{"compound": "bixbyite indium oxide", "system": "Si incorporated on the In sublattice next to N incorporated on the O sublattice, charge +1, spin 1/2, on the In site with 6 O at a mean 2.19 Å, about C1 symmetry, nucleus: O with 1 Si at 1.68 Å and 2 In at 2.44 to 2.45 Å, 2.86 Å from the atom with the most spin", "method": "hybrid DFT (HSE06)", "remark": "this charge is never the stable one", "principal ¹⁷O hyperfine value (smallest in size) [MHz]": -0.88, "principal ¹⁷O hyperfine value (middle in size) [MHz]": -1.11, "principal ¹⁷O hyperfine value (largest in size) [MHz]": -14.3, "core-polarization part of the isotropic ¹⁷O hyperfine coupling [MHz]": 3.38}
{"compound": "gas-phase dissociative ionization e⁻ + Ti(NMe2)(OH) → Ti(OH) + NMe2⁺ + 2 e⁻", "method": "B2GP-PLYP-D3(BJ)//ωB97X-D3(BJ)", "remark": "not checked against measurements; a ground state's spin is unsure; the ion is taken intact, though it has a lower isomer", "thermochemical threshold energy at 0 K [eV]": 12.51}
{"compound": "alpha-quartz silica", "space_group": "P3221", "system": "missing O atom next to C incorporated on the Si sublattice, most stable configuration of each charge state", "method": "hybrid DFT (HSE06)", "remark": "the supercell may bias an open shell's anisotropy; depends on the cell's size; not checked against measurements", "lowest principal value of the elastic dipole (positive if it expands the crystal) (charge -1, Fermi level at the valence band top) [eV]": -17.0, "middle principal value of the elastic dipole (positive if it expands the crystal) (charge -1, Fermi level at the valence band top) [eV]": -12.9, "highest principal value of the elastic dipole (positive if it expands the crystal) (charge -1, Fermi level at the valence band top) [eV]": 6.4}
{"compound": "HBr adsorbed on Ir(111), with a quarter layer of O in fcc hollows (2×2)", "system": "coverage 0.98 per nm², intact", "method": "vdW-DF2", "remark": "not checked against measurements; at best metastable, as a reacted form is lower in r2SCAN+rVV10", "adsorption energy (negative if bound) [eV]": -0.36}
{"compound": "amorphous SiBCN with 8% H (modelled as Si28B24N54C8H10)", "system": "reaction Si-C + NH3 → Si-NH2 + H-C of one molecule with one Si-C bond, at one 1.82 Å bond picked as typical, with the attacked Si bonded to 3 N and 1 C, and the leaving C to 2 B and 2 Si at angles of 104°, 111° and 119° to the bond", "method": "PBE0-D3(BJ) on r2SCAN+rVV10 geometries", "remark": "barely checked against measurements; the glass is a bond-switching model; other bonds change too; this glass's gap and easiest reactions may be those of defects; probably about 0.2 eV too low, to judge by coupled cluster on molecules", "transition-state energy (relative to the free gas and the empty glass) [eV]": 8.75, "activation barrier (from the molecule's lowest state beside the bond) [eV]": 0.73}
{"compound": "hydroxylated monoclinic HfO2(001), with 7.6 bridging OH per nm²", "system": "C atom (in C2H3O2; bonded to 3 H and C) of reacted acetic acid (split into C2H3O2 (on Hf) and H (on O)), coverage 0.95 per nm²", "method": "r2SCAN+rVV10", "remark": "other products may be lower", "bond length C-H [Å]": 1.09, "bond length C-C [Å]": 1.50, "height above the adsorbate-free surface's top heavy atom [Å]": 2.7}
{"compound": "free-standing (112) slab of tetragonal (P42/nmc) Hf0.5Zr0.5O2 with 10 cation layers", "system": "orientation given in the axes of a 3.6 × 3.6 × 5.2 Å cell, Hf planes alternating with Zr planes, both faces clean", "method": "one-shot HSE06 on r2SCAN+rVV10 orbitals and geometries", "remark": "not checked against measurements", "energy of the crystal that it was cut from relative to the bulk monoclinic (P21/c) phase [meV per cation]": 125.9}
{"compound": "clean Si0.25Ge0.75(001)-2×1", "system": "band of the Si-Ge stretch of GeH3 bonded to Si (mixed with the motion of the slab's own bonds; one mode per cell) at the reacting site after the step GeH4(g) → GeH3* + H* (at the two atoms of one dimer (bare Si and bare Si)), 2.5 nm² surface cell", "method": "rev-vdW-DF2", "remark": "the product may have lower forms", "mean length of the stretching bonds [Å]": 2.385}
{"compound": "F-for-O substitution in amorphous In-Ga oxide with 1 In to every 1 Ga", "system": "four-coordinate oxygen site, bonds before substitution 1.89, 1.92 and 2.20 Å to Ga and 2.16 Å to In, εF at the CBM, ½F2 and ½O2 as references", "method": "DFT (r2SCAN)", "remark": "a learned potential made the glass; not checked against measurements; one site in one model", "formation energy (charge +1) [eV]": -1.09}
{"compound": "β-gallium oxide", "system": "Cu incorporated on the Ga sublattice, charge 0, spin 1, on the Ga site with 6 O at a mean 2.00 Å, about Cs symmetry, nucleus: Ga with 6 O at 1.94 to 2.08 Å, 3.04 Å from the atom with the most spin, mean of 2 alike", "method": "PBEsol on HSE06 geometries", "quadrupole coupling eQVzz/h of ⁶⁹Ga [MHz]": 10.5, "net spin on the atom (in its Voronoi cell) [electrons]": 0.001}
{"compound": "methanol/Rh(111) adsorption system with a clean substrate surface", "system": "associative (non-dissociative) adsorption at 1.01 nm⁻²", "method": "r2SCAN+rVV10", "remark": "this method missed its lab check", "adsorption energy (negative if bound) [eV]": -0.82}
{"compound": "amorphous InGaZnO4 of low density (4.75 g/cm³)", "system": "Ga atom (neighbours O at 1.83, 1.85, 1.85 and 1.85 Å; nearest metal Zn at 2.89 Å), defect-free, quenched sample 2", "method": "DFT (r2SCAN)", "remark": "not checked against measurements; a learned potential made the glass", "initial-state Ga 1s binding-energy shift (relative to its element's mean in the defect-free film) [eV]": -0.12}
{"compound": "H⁻ production by DEA to gas-phase BH3(CO) with BH2(CO) as the neutral fragment", "method": "B2GP-PLYP-D3(BJ)//ωB97X-D3(BJ)", "remark": "not checked against measurements", "thermochemical threshold energy at 0 K [eV]": 2.71}
{"compound": "adsorbate-free Mo (110) facet", "system": "C atom (in C6H14N; bonded to H, N and 2 C; one of 2 alike) of the adsorbed product of the step SiH3(NiPr2) → SiH3* + NiPr2*, surface coverage 0.89 nm⁻²", "method": "PBEsol ΔSCF on r2SCAN+rVV10 geometries", "remark": "its lab check passed, but had no case like this; the product may have lower forms", "core-level C 1s binding energy (from the Fermi level, calibrated to one measured line) [eV]": 285.63}
{"compound": "gaseous AlMe2(OCH2CF3)", "system": "name: dimethyl(2,2,2-trifluoroethoxo)aluminium", "method": "PBE0-D3(BJ)//ωB97X-D3(BJ)", "remark": "not checked against measurements", "vertical ionization energy [eV]": 9.74, "adiabatic ionization energy (the cation is rearranged) [eV]": 8.73, "adiabatic electron affinity [eV]": 0.31, "anion vertical detachment energy [eV]": 1.22}
{"compound": "amorphous Ni55W45 (a-Ni55W45)", "system": "ISPIN = 1", "method": "DFT (r2SCAN)", "remark": "a learned potential made the glass", "mean Bader charge of Ni [e]": -0.38, "mean Bader charge of W [e]": 0.46}